a Ga vacancy near the interface of amorphous HfO2 on amorphous InGa3Zn2O8, 3.0 Å into the amorphous InGa3Zn2O8 from interface 1 by TASK (remark: one site in one model; one charge is only metastable; the glass itself may hold the carrier; the defect moves or rebonds away from this site; includes a wider rearrangement of the stack; the same calculation in HSE06 missed its lab check) -> transition level above valence band of amorphous InGa3Zn2O8 (+3/+2) -0.66 eV, transition level above valence band of amorphous InGa3Zn2O8 (+2/0) -0.20 eV, transition level above valence band of amorphous InGa3Zn2O8 (+1/0) -0.71 eV